Simulation summary

* Ni solute at the fcc Rh Σ3 (111)[1-10] STGB (coherent twin), on Rh sites, solute coverage 5.33 atoms/nm²: r²SCAN (remark: the functionals differ on the solute's moment) magnetic moment of the Ni solute 0.90 μB